Relaxed structures from a DFT study of Cl substituting for Ni at the coincidence interface of NiAl(110) with N-terminated wurtzite AlN(000-1)

They can include metastable forms and reference structures, such as a clean host or a free molecule. Learned potentials proposed many of the starting structures, and made any amorphous part.

A periodic cell (Al98ClN44Ni53), relaxed in r2SCAN with the first 38 atoms held:
196
Lattice="0 8.0993 0 -11.4542 0 0 0.2327 -0.3445 24.4566" pbc="T T T"
N -10.831 3.317 20.547
N -6.683 7.758 20.545
N -9.78 0.406 20.621
N -1.451 1.138 20.65
N -4.585 1.871 20.622
N -7.696 2.583 20.568
N -2.509 4.079 20.589
N -5.62 4.825 20.615
N -8.712 5.543 20.612
N -0.382 6.274 20.596
N -3.549 7.023 20.559
Al -2.155 5.847 21.09
Al -3.206 0.655 21.216
Al -6.334 1.389 21.159
Al -9.443 2.183 21.192
Al -1.115 2.923 21.241
Al -10.458 5.036 21.162
Al -5.301 6.611 21.161
Al -0.059 -0.08 21.291
Al -4.247 3.633 21.283
Al -7.349 4.309 21.256
Al -8.4 7.311 21.261
Ni -6.362 7.704 23.45
Ni -9.267 3.592 23.529
Ni -3.523 7.71 23.565
Al -10.706 1.596 23.739
Al -7.821 1.606 23.709
Al -4.938 1.633 23.685
Al -2.098 1.623 23.724
Ni -6.432 3.643 23.675
Ni -0.684 3.629 23.657
Ni -3.584 3.658 23.727
Al -7.819 5.661 23.746
Ni -9.199 7.661 23.707
Ni -0.631 7.693 23.741
Al -10.674 5.668 23.791
Al -4.978 5.652 23.759
Al -2.094 5.662 23.805
Al -10.917 3.993 1.218
Al -8.082 3.993 1.221
Al -2.348 4.007 1.249
Al -8.033 8.053 1.227
Al -5.222 8.064 1.179
Al -2.368 8.061 1.234
Ni -9.483 1.95 1.274
Ni -6.632 1.996 1.274
Ni -3.796 2 1.3
Ni -0.921 1.972 1.296
Al -5.224 4.009 1.26
Ni -9.468 6.028 1.318
Ni -6.646 6.016 1.32
Ni -3.803 6.039 1.291
Ni -0.897 6.034 1.295
Al -10.916 8.052 1.274
Ni -9.509 4.03 3.243
Ni -0.929 4.031 3.246
Ni -9.499 -0.017 3.31
Ni -6.63 -0.01 3.258
Ni -3.8 -0.005 3.252
Ni -0.943 -0.016 3.294
Al -10.95 2.009 3.286
Al -8.067 2.008 3.285
Al -5.216 2.014 3.288
Al -2.368 2.012 3.291
Ni -6.641 4.044 3.303
Ni -3.792 4.039 3.304
Al -10.948 6.059 3.303
Al -8.075 6.066 3.314
Al -5.211 6.069 3.299
Al -2.359 6.063 3.296
Al -10.97 0.018 5.304
Al -8.063 0.019 5.312
Al -5.213 0.018 5.32
Al -2.392 0.018 5.321
Ni -9.528 2.029 5.273
Ni -6.613 2.045 5.295
Ni -3.806 2.049 5.316
Ni -0.976 2.035 5.302
Al -10.979 4.071 5.276
Al -8.076 4.066 5.271
Al -5.217 4.068 5.335
Al -2.38 4.071 5.313
Ni -9.537 6.103 5.32
Ni -6.627 6.084 5.309
Ni -3.798 6.089 5.314
Ni -0.952 6.104 5.331
Ni -9.467 4.089 7.186
Ni -9.566 0.049 7.305
Ni -0.944 0.044 7.326
Al -11.011 2.139 7.265
Al -8.077 2.07 7.254
Ni -6.673 4.111 7.345
Ni -1.041 4.116 7.299
Al -8.084 6.156 7.303
Ni -6.611 0.044 7.351
Ni -3.811 0.08 7.392
Al -5.25 2.084 7.405
Al -2.395 2.074 7.37
Ni -3.832 4.089 7.397
Al -10.958 6.053 7.378
Al -5.22 6.131 7.373
Al -2.402 6.136 7.369
Ni -9.554 2.073 9.131
Ni -10.915 4.229 9.152
Al -10.947 0.034 9.318
Al -8.1 0.173 9.278
Ni -0.946 2.038 9.344
Al -8.268 4.241 9.276
Al -5.257 0.12 9.427
Al -2.306 0.065 9.386
Al -5.322 4.124 9.376
Al -2.351 4.116 9.406
Ni -6.688 6.209 9.407
Ni -0.965 6.151 9.401
Ni -9.454 6.304 9.383
Ni -3.779 2.102 9.485
Ni -6.908 2.228 9.451
Ni -3.814 6.159 9.473
Cl -10.909 2.864 10.845
Al -10.818 5.682 11.194
Ni -3.636 0.194 11.288
Al -8.549 2.339 11.286
Ni -4.011 3.951 11.314
Ni -6.926 4.24 11.255
Al -8.085 6.514 11.288
Ni -0.7 7.839 11.315
Al -5.616 2.008 11.395
Al -2.337 6.035 11.382
Al -5.218 6.195 11.373
Al -2.26 2.211 11.548
N -9.254 2.113 13.047
N -10.513 5.116 13.029
N -8.323 7.212 13.037
N -1.215 2.811 13.12
N -0.043 -0.049 13.167
N -3.156 0.702 13.206
N -6.195 1.438 13.153
N -7.32 4.351 13.236
N -5.254 6.553 13.226
N -4.2 3.62 13.283
N -2.145 5.841 13.251
Al -10.833 3.295 13.542
Al -9.721 0.36 13.588
Al -8.733 5.482 13.732
Al -6.609 7.768 13.694
Al -1.396 1.073 13.804
Al -7.583 2.607 13.792
Al -2.473 4.079 13.779
Al -5.588 4.787 13.779
Al -0.392 6.311 13.752
Al -3.517 7.048 13.776
Al -4.488 1.87 13.851
N -9.739 0.366 15.537
N -10.797 3.305 15.506
N -8.732 5.521 15.616
N -0.374 6.259 15.645
N -6.645 7.751 15.606
N -1.416 1.094 15.678
N -4.536 1.846 15.713
N -7.657 2.578 15.662
N -2.454 4.06 15.676
N -5.591 4.795 15.677
N -3.51 7.014 15.675
Al -0.016 -0.08 16.208
Al -6.292 1.391 16.24
Al -9.426 2.119 16.155
Al -1.076 2.865 16.2
Al -4.209 3.621 16.248
Al -7.34 4.349 16.222
Al -10.467 5.051 16.19
Al -2.124 5.821 16.23
Al -5.268 6.558 16.213
Al -8.393 7.29 16.184
Al -3.157 0.664 16.268
N -0.049 -0.044 18.114
N -6.31 1.427 18.123
N -9.443 2.154 18.067
N -1.099 2.895 18.1
N -4.233 3.644 18.137
N -7.357 4.376 18.116
N -10.467 5.093 18.095
N -2.137 5.851 18.131
N -5.283 6.588 18.108
N -8.411 7.317 18.086
N -3.177 0.704 18.153
Al -9.771 0.41 18.711
Al -1.427 1.146 18.73
Al -4.567 1.889 18.716
Al -7.701 2.614 18.667
Al -10.815 3.337 18.667
Al -2.484 4.081 18.692
Al -5.613 4.829 18.71
Al -8.725 5.563 18.701
Al -0.38 6.298 18.687
Al -3.534 7.04 18.671
Al -6.669 7.768 18.666

A periodic cell (Al98ClN44Ni53), relaxed in r2SCAN with the first 38 atoms held:
196
Lattice="0 8.0993 0 -11.4542 0 0 0.2327 -0.3445 24.4566" pbc="T T T"
N -10.831 3.317 20.547
N -6.683 7.758 20.545
N -9.78 0.406 20.621
N -1.451 1.138 20.65
N -4.585 1.871 20.622
N -7.696 2.583 20.568
N -2.509 4.079 20.589
N -5.62 4.825 20.615
N -8.712 5.543 20.612
N -0.382 6.274 20.596
N -3.549 7.023 20.559
Al -2.155 5.847 21.09
Al -3.206 0.655 21.216
Al -6.334 1.389 21.159
Al -9.443 2.183 21.192
Al -1.115 2.923 21.241
Al -10.458 5.036 21.162
Al -5.301 6.611 21.161
Al -0.059 -0.08 21.291
Al -4.247 3.633 21.283
Al -7.349 4.309 21.256
Al -8.4 7.311 21.261
Ni -6.362 7.704 23.45
Ni -9.267 3.592 23.529
Ni -3.523 7.71 23.565
Al -10.706 1.596 23.739
Al -7.821 1.606 23.709
Al -4.938 1.633 23.685
Al -2.098 1.623 23.724
Ni -6.432 3.643 23.675
Ni -0.684 3.629 23.657
Ni -3.584 3.658 23.727
Al -7.819 5.661 23.746
Ni -9.199 7.661 23.707
Ni -0.631 7.693 23.741
Al -10.674 5.668 23.791
Al -4.978 5.652 23.759
Al -2.094 5.662 23.805
Al -10.906 3.97 1.224
Al -8.072 3.97 1.228
Al -8.019 8.029 1.221
Al -5.206 8.042 1.178
Al -2.359 8.038 1.227
Ni -9.473 1.925 1.273
Ni -0.908 1.947 1.3
Ni -6.621 1.973 1.271
Ni -3.779 1.98 1.304
Al -5.209 3.983 1.267
Al -2.333 3.984 1.256
Ni -9.455 6.003 1.316
Ni -6.63 5.99 1.33
Ni -3.792 6.013 1.295
Ni -0.89 6.006 1.292
Al -10.904 8.026 1.263
Ni -6.605 8.035 3.242
Ni -3.767 8.04 3.25
Al -10.926 1.957 3.286
Al -8.06 1.953 3.288
Al -5.189 1.958 3.288
Al -2.327 1.959 3.301
Ni -9.491 3.982 3.262
Ni -6.622 3.981 3.309
Ni -3.757 3.977 3.319
Ni -0.906 3.973 3.276
Al -10.93 5.998 3.296
Al -8.051 6.004 3.32
Al -5.183 6.007 3.312
Al -2.337 6.004 3.298
Ni -9.481 8.021 3.283
Ni -0.921 8.03 3.258
Al -10.959 -0.063 5.266
Al -8.041 -0.073 5.282
Al -5.161 -0.071 5.298
Al -2.344 -0.066 5.304
Ni -9.531 1.94 5.294
Ni -6.601 1.949 5.268
Ni -3.739 1.972 5.305
Ni -0.904 1.968 5.336
Al -10.943 3.98 5.307
Al -8.068 3.977 5.292
Al -5.19 3.979 5.342
Ni -9.531 6.024 5.318
Ni -6.588 5.999 5.322
Ni -3.739 5.987 5.335
Ni -0.921 6.019 5.321
Al -2.312 3.984 5.363
Ni -9.578 -0.093 7.237
Al -8.087 1.962 7.232
Ni -6.561 -0.068 7.291
Ni -0.904 -0.028 7.288
Al -5.174 1.966 7.316
Ni -9.5 4.008 7.266
Al -8.065 5.99 7.262
Ni -3.716 -0.066 7.371
Al -10.868 1.996 7.449
Al -2.334 1.957 7.386
Ni -0.876 3.942 7.434
Ni -6.673 3.976 7.365
Ni -3.773 3.981 7.391
Al -10.955 5.952 7.367
Al -5.173 6.004 7.367
Al -2.3 5.99 7.398
Al -8.098 -0.11 9.028
Ni -6.656 2.046 9.22
Al -10.93 -0.128 9.275
Al -5.207 -0.069 9.343
Al -8.242 4.025 9.327
Al -2.222 -0.126 9.373
Ni -3.849 1.947 9.448
Ni -0.873 1.875 9.43
Ni -10.723 3.801 9.412
Al -2.367 3.932 9.386
Al -5.29 4.045 9.38
Ni -9.494 6.091 9.383
Ni -6.716 6.087 9.367
Ni -0.794 5.848 9.496
Ni -3.722 6.009 9.479
Cl -8.223 1.322 10.735
Ni -3.66 -0.054 11.199
Al -10.482 2.154 11.214
Ni -0.963 3.674 11.234
Ni -0.604 0.066 11.277
Al -5.521 1.973 11.331
Ni -3.943 3.869 11.31
Ni -6.85 4.403 11.273
Al -10.673 5.295 11.283
Al -5.2 6.149 11.346
Al -8.105 6.514 11.283
Al -2.223 5.923 11.411
Al -2.423 1.898 11.52
N -9.587 2.175 13.026
N -8.357 7.256 13.033
N -3.161 0.765 13.126
N -6.228 1.472 13.061
N -0.098 -0.052 13.19
N -1.186 2.902 13.172
N -7.365 4.367 13.171
N -10.493 5.16 13.171
N -5.271 6.57 13.203
N -4.22 3.652 13.279
N -2.157 5.884 13.293
Al -9.797 0.383 13.618
Al -7.748 2.612 13.59
Al -10.878 3.385 13.723
Al -3.529 7.087 13.746
Al -6.63 7.802 13.653
Al -1.394 1.125 13.811
Al -4.538 1.914 13.827
Al -2.504 4.12 13.785
Al -5.626 4.795 13.766
Al -8.727 5.532 13.762
Al -0.412 6.335 13.789
N -7.714 2.588 15.543
N -9.768 0.382 15.555
N -10.83 3.348 15.622
N -8.737 5.546 15.637
N -6.665 7.776 15.572
N -1.446 1.137 15.677
N -4.568 1.867 15.685
N -2.488 4.088 15.687
N -5.622 4.812 15.661
N -0.397 6.289 15.68
N -3.538 7.054 15.652
Al -0.046 -0.049 16.224
Al -6.338 1.423 16.189
Al -9.444 2.137 16.163
Al -1.116 2.901 16.239
Al -4.239 3.641 16.24
Al -7.367 4.34 16.193
Al -10.478 5.098 16.23
Al -2.154 5.852 16.229
Al -5.294 6.582 16.193
Al -8.402 7.314 16.186
Al -3.19 0.692 16.264
N -0.067 -0.021 18.124
N -3.197 0.72 18.148
N -6.33 1.444 18.09
N -9.447 2.164 18.072
N -1.122 2.912 18.125
N -4.252 3.655 18.13
N -7.369 4.374 18.098
N -10.476 5.117 18.122
N -2.157 5.869 18.132
N -5.298 6.6 18.095
N -8.417 7.331 18.087
Al -9.78 0.42 18.713
Al -1.446 1.161 18.738
Al -4.588 1.902 18.71
Al -7.71 2.622 18.672
Al -10.824 3.351 18.667
Al -2.505 4.098 18.695
Al -5.63 4.839 18.703
Al -8.727 5.573 18.7
Al -0.396 6.315 18.692
Al -3.552 7.054 18.67
Al -6.678 7.785 18.659

A periodic cell (Al98ClN44Ni53), relaxed in r2SCAN with the first 38 atoms held:
196
Lattice="0 8.0993 0 -11.4542 0 0 0.2327 -0.3445 24.4566" pbc="T T T"
N -10.831 3.317 20.547
N -6.683 7.758 20.545
N -9.78 0.406 20.621
N -1.451 1.138 20.65
N -4.585 1.871 20.622
N -7.696 2.583 20.568
N -2.509 4.079 20.589
N -5.62 4.825 20.615
N -8.712 5.543 20.612
N -0.382 6.274 20.596
N -3.549 7.023 20.559
Al -2.155 5.847 21.09
Al -3.206 0.655 21.216
Al -6.334 1.389 21.159
Al -9.443 2.183 21.192
Al -1.115 2.923 21.241
Al -10.458 5.036 21.162
Al -5.301 6.611 21.161
Al -0.059 -0.08 21.291
Al -4.247 3.633 21.283
Al -7.349 4.309 21.256
Al -8.4 7.311 21.261
Ni -6.362 7.704 23.45
Ni -9.267 3.592 23.529
Ni -3.523 7.71 23.565
Al -10.706 1.596 23.739
Al -7.821 1.606 23.709
Al -4.938 1.633 23.685
Al -2.098 1.623 23.724
Ni -6.432 3.643 23.675
Ni -0.684 3.629 23.657
Ni -3.584 3.658 23.727
Al -7.819 5.661 23.746
Ni -9.199 7.661 23.707
Ni -0.631 7.693 23.741
Al -10.674 5.668 23.791
Al -4.978 5.652 23.759
Al -2.094 5.662 23.805
Al -10.91 3.963 1.223
Al -8.072 3.963 1.227
Al -8.019 8.019 1.22
Al -5.21 8.034 1.177
Al -2.36 8.03 1.223
Ni -9.471 1.918 1.271
Ni -0.912 1.941 1.298
Ni -6.62 1.964 1.265
Ni -3.783 1.971 1.294
Al -5.212 3.975 1.267
Al -2.334 3.977 1.254
Ni -9.458 5.995 1.321
Ni -6.633 5.98 1.329
Ni -3.793 6.005 1.294
Ni -0.89 6 1.295
Al -10.905 8.018 1.261
Ni -6.607 8.005 3.245
Ni -3.769 8.015 3.235
Al -10.931 1.937 3.276
Al -8.048 1.933 3.281
Al -5.191 1.938 3.282
Al -2.348 1.939 3.289
Ni -9.495 3.952 3.257
Ni -6.624 3.97 3.315
Ni -3.759 3.96 3.317
Ni -0.911 3.951 3.281
Al -10.933 5.978 3.301
Al -8.061 5.983 3.323
Al -5.185 5.985 3.309
Al -2.334 5.983 3.299
Ni -9.486 8.012 3.276
Ni -0.923 8.013 3.257
Ni -9.517 1.909 5.255
Ni -6.585 1.918 5.273
Ni -3.755 1.935 5.319
Ni -0.938 1.929 5.287
Al -10.942 3.949 5.315
Al -8.078 3.95 5.291
Al -5.185 3.945 5.335
Ni -9.545 5.994 5.326
Ni -6.596 5.971 5.328
Ni -3.736 5.953 5.325
Ni -0.919 5.976 5.339
Al -10.962 8.003 5.272
Al -8.05 7.993 5.275
Al -5.157 7.996 5.279
Al -2.345 7.997 5.295
Al -2.327 3.95 5.371
Ni -9.576 -0.092 7.248
Al -8.013 1.916 7.211
Ni -3.72 -0.099 7.337
Ni -0.921 -0.098 7.305
Al -10.978 1.948 7.301
Ni -9.479 3.896 7.301
Ni -6.659 3.976 7.329
Al -8.094 5.952 7.266
Ni -6.551 7.937 7.256
Al -5.235 1.913 7.374
Al -2.348 1.919 7.382
Ni -3.811 3.914 7.419
Ni -0.902 3.928 7.437
Al -10.932 5.907 7.398
Al -5.159 5.95 7.356
Al -2.32 5.947 7.402
Al -8.067 7.966 9.027
Ni -9.487 1.881 9.094
Al -10.898 -0.114 9.319
Al -8.229 4.04 9.346
Al -5.167 7.967 9.284
Ni -0.877 1.874 9.413
Ni -10.785 3.875 9.436
Al -2.369 3.91 9.399
Al -5.354 3.959 9.382
Ni -9.483 6.088 9.418
Ni -6.707 6.054 9.36
Al -2.238 7.951 9.373
Ni -3.857 1.913 9.451
Ni -3.74 5.949 9.47
Ni -0.809 5.879 9.499
Cl -7.827 1.374 10.704
Ni -3.73 -0.046 11.179
Ni -0.655 0.006 11.29
Al -5.568 1.928 11.308
Al -10.545 2.16 11.256
Ni -0.99 3.662 11.271
Ni -3.993 3.83 11.3
Ni -6.859 4.432 11.308
Al -10.725 5.353 11.304
Al -5.201 6.137 11.345
Al -8.111 6.526 11.291
Al -2.261 5.914 11.41
Al -2.431 1.865 11.5
N -9.578 2.18 12.995
N -8.35 7.273 13.036
N -3.155 0.78 13.12
N -6.217 1.481 13.091
N -0.094 -0.035 13.19
N -1.168 2.924 13.199
N -7.362 4.384 13.19
N -10.492 5.183 13.182
N -5.265 6.581 13.201
N -4.211 3.669 13.287
N -2.16 5.898 13.292
Al -9.788 0.393 13.615
Al -7.739 2.62 13.592
Al -10.864 3.404 13.727
Al -3.526 7.103 13.747
Al -6.622 7.812 13.664
Al -1.391 1.144 13.812
Al -4.53 1.933 13.824
Al -2.5 4.134 13.79
Al -5.615 4.805 13.775
Al -8.724 5.55 13.768
Al -0.416 6.352 13.795
N -7.713 2.597 15.543
N -9.764 0.394 15.552
N -10.818 3.357 15.624
N -8.735 5.558 15.642
N -6.661 7.783 15.58
N -1.442 1.146 15.678
N -4.561 1.877 15.687
N -2.482 4.099 15.693
N -5.617 4.822 15.667
N -0.396 6.301 15.683
N -3.534 7.065 15.653
Al -0.043 -0.038 16.225
Al -6.331 1.432 16.187
Al -9.438 2.145 16.169
Al -1.11 2.912 16.237
Al -4.233 3.649 16.242
Al -7.364 4.35 16.193
Al -10.475 5.109 16.232
Al -2.153 5.862 16.233
Al -5.29 6.591 16.198
Al -8.399 7.325 16.19
Al -3.186 0.703 16.266
N -0.064 -0.015 18.125
N -3.194 0.725 18.149
N -6.328 1.45 18.09
N -9.444 2.168 18.075
N -1.118 2.917 18.124
N -4.25 3.661 18.132
N -7.368 4.379 18.099
N -10.475 5.123 18.123
N -2.156 5.875 18.135
N -5.296 6.605 18.099
N -8.416 7.337 18.09
Al -9.778 0.425 18.715
Al -1.444 1.166 18.739
Al -4.586 1.907 18.71
Al -7.707 2.626 18.673
Al -10.822 3.356 18.667
Al -2.502 4.102 18.695
Al -5.628 4.844 18.703
Al -8.725 5.577 18.701
Al -0.394 6.32 18.692
Al -3.55 7.059 18.672
Al -6.676 7.79 18.659

A periodic cell (Al98ClN44Ni53), relaxed in r2SCAN with the first 38 atoms held:
196
Lattice="0 8.0993 0 -11.4542 0 0 0.2327 -0.3445 24.4566" pbc="T T T"
N -10.831 3.317 20.547
N -6.683 7.758 20.545
N -9.78 0.406 20.621
N -1.451 1.138 20.65
N -4.585 1.871 20.622
N -7.696 2.583 20.568
N -2.509 4.079 20.589
N -5.62 4.825 20.615
N -8.712 5.543 20.612
N -0.382 6.274 20.596
N -3.549 7.023 20.559
Al -2.155 5.847 21.09
Al -3.206 0.655 21.216
Al -6.334 1.389 21.159
Al -9.443 2.183 21.192
Al -1.115 2.923 21.241
Al -10.458 5.036 21.162
Al -5.301 6.611 21.161
Al -0.059 -0.08 21.291
Al -4.247 3.633 21.283
Al -7.349 4.309 21.256
Al -8.4 7.311 21.261
Ni -6.362 7.704 23.45
Ni -9.267 3.592 23.529
Ni -3.523 7.71 23.565
Al -10.706 1.596 23.739
Al -7.821 1.606 23.709
Al -4.938 1.633 23.685
Al -2.098 1.623 23.724
Ni -6.432 3.643 23.675
Ni -0.684 3.629 23.657
Ni -3.584 3.658 23.727
Al -7.819 5.661 23.746
Ni -9.199 7.661 23.707
Ni -0.631 7.693 23.741
Al -10.674 5.668 23.791
Al -4.978 5.652 23.759
Al -2.094 5.662 23.805
Al -10.894 3.96 1.218
Al -8.058 3.959 1.224
Al -8.006 8.012 1.221
Al -5.194 8.026 1.183
Al -2.344 8.022 1.234
Ni -9.461 1.915 1.265
Ni -0.896 1.936 1.291
Ni -6.607 1.958 1.262
Ni -3.767 1.965 1.292
Al -5.197 3.97 1.265
Al -2.321 3.973 1.253
Ni -9.443 5.99 1.328
Ni -6.619 5.974 1.336
Ni -3.781 6.001 1.302
Ni -0.877 5.995 1.301
Al -10.891 8.01 1.266
Ni -9.468 3.942 3.249
Al -10.905 1.919 3.27
Al -8.031 1.917 3.27
Al -5.163 1.918 3.274
Al -2.31 1.92 3.279
Ni -6.601 3.943 3.303
Ni -3.734 3.945 3.312
Ni -0.88 3.94 3.266
Al -10.901 5.966 3.312
Al -8.034 5.966 3.334
Al -5.166 5.969 3.322
Al -2.305 5.969 3.309
Ni -9.458 7.996 3.293
Ni -6.589 7.994 3.251
Ni -3.744 7.998 3.257
Ni -0.886 7.994 3.274
Ni -9.485 1.891 5.245
Ni -6.568 1.893 5.24
Ni -3.7 1.905 5.282
Ni -0.885 1.888 5.285
Al -10.912 3.92 5.294
Al -8.034 3.923 5.298
Al -5.155 3.923 5.33
Al -2.273 3.926 5.34
Ni -6.574 5.931 5.35
Ni -3.704 5.93 5.335
Al -10.898 7.97 5.305
Al -8.018 7.962 5.295
Al -5.138 7.965 5.302
Al -2.298 7.965 5.316
Ni -9.494 5.946 5.357
Ni -0.859 5.955 5.356
Al -8.016 1.875 7.191
Al -10.917 1.891 7.316
Al -5.114 1.888 7.269
Ni -9.484 3.86 7.256
Al -8.025 5.945 7.319
Ni -9.487 7.927 7.321
Ni -6.554 7.952 7.306
Ni -0.831 7.95 7.336
Al -2.285 1.877 7.361
Ni -6.602 3.923 7.371
Ni -3.704 3.912 7.35
Ni -0.849 3.891 7.4
Al -5.14 5.939 7.37
Al -2.259 5.926 7.399
Ni -3.681 7.955 7.362
Al -10.86 5.867 7.459
Ni -9.439 1.8 9.131
Ni -6.557 1.838 9.128
Al -8.179 4.013 9.22
Al -8 7.936 9.245
Al -5.196 3.96 9.339
Al -5.161 7.949 9.326
Ni -0.828 1.85 9.405
Ni -3.794 1.905 9.41
Ni -10.762 3.842 9.422
Al -2.306 3.898 9.361
Al -10.807 7.935 9.398
Al -2.185 7.942 9.351
Ni -0.762 5.879 9.525
Ni -9.345 6 9.541
Ni -6.662 5.95 9.482
Ni -3.695 5.957 9.456
Cl -7.816 2.481 10.864
Ni -3.608 -0.073 11.188
Ni -0.956 3.68 11.242
Ni -0.68 -0.035 11.305
Al -5.413 1.72 11.291
Al -10.587 2.071 11.268
Ni -3.896 3.801 11.276
Al -10.706 5.36 11.339
Al -5.111 6.123 11.33
Al -2.228 5.891 11.42
Al -2.372 1.873 11.494
Al -7.879 5.98 11.556
N -6.242 1.485 13.04
N -9.633 2.168 13.012
N -8.378 7.241 13.049
N -3.192 0.771 13.131
N -7.489 4.546 13.087
N -0.121 -0.043 13.209
N -1.226 2.907 13.174
N -4.291 3.692 13.242
N -10.552 5.178 13.226
N -5.312 6.57 13.168
N -2.196 5.889 13.306
Al -7.788 2.704 13.501
Al -9.798 0.373 13.608
Al -6.672 7.822 13.642
Al -10.919 3.392 13.726
Al -5.71 4.825 13.749
Al -3.57 7.093 13.74
Al -1.427 1.129 13.819
Al -4.569 1.947 13.81
Al -2.56 4.128 13.775
Al -0.463 6.35 13.816
Al -8.829 5.596 13.873
N -7.736 2.631 15.484
N -9.787 0.396 15.555
N -10.859 3.359 15.625
N -5.664 4.828 15.644
N -3.574 7.064 15.647
N -6.689 7.794 15.569
N -1.474 1.147 15.682
N -4.593 1.889 15.67
N -2.522 4.097 15.68
N -8.782 5.568 15.712
N -0.433 6.306 15.701
Al -9.46 2.156 16.143
Al -0.067 -0.032 16.23
Al -6.365 1.448 16.163
Al -1.147 2.911 16.238
Al -4.272 3.658 16.234
Al -7.397 4.357 16.205
Al -2.191 5.862 16.231
Al -5.325 6.596 16.192
Al -8.423 7.342 16.206
Al -3.222 0.704 16.258
Al -10.525 5.107 16.257
N -0.081 -0.01 18.129
N -3.216 0.728 18.143
N -6.348 1.457 18.074
N -9.455 2.174 18.06
N -1.139 2.92 18.124
N -4.27 3.666 18.125
N -7.383 4.38 18.104
N -10.499 5.123 18.14
N -2.177 5.876 18.133
N -5.316 6.606 18.094
N -8.43 7.345 18.101
Al -9.792 0.433 18.714
Al -1.462 1.168 18.738
Al -4.604 1.911 18.706
Al -7.722 2.628 18.674
Al -10.838 3.354 18.668
Al -2.521 4.105 18.696
Al -5.644 4.847 18.706
Al -8.742 5.581 18.701
Al -0.414 6.325 18.695
Al -3.568 7.061 18.671
Al -6.689 7.797 18.659
